Compound & Space group & Theory & Result & measured \\
\hline
hexagonal BaPtSb & #187 & r²SCAN & D$_{calc}$ 8.42 g/cm3; energy above the convex hull of competing phases -65 meV atom⁻¹; cohesive energy per atom 4.51 eV atom⁻¹; DOS(E$_F$) 0.59 per eV per atom & - \\
tetragonal Bi$_2$OTe$_2$ & #129 & r2SCAN+rVV10 & D$_{calc}$ 8.16 g/cm3; energy above the convex hull of competing phases 100 meV atom⁻¹; cohesive energy per atom 3.13 eV atom⁻¹ & - \\
zircon-type TmCrO$_4$ & - & HSE & D$_{calc}$ 6.24 g/cm3; energy above the convex hull of competing phases 3 meV atom⁻¹ & - \\
monoclinic TiOF & #14 & GGA-PBEsol & D$_{calc}$ 4.15 g/cm3; energy above the convex hull of competing phases 52 meV atom⁻¹; DOS(E$_F$) 0.08 per eV per atom & TiOF (rutile, P42/mnm): density = 4.22 g/cm³ (X-ray density, X-ray cell) \\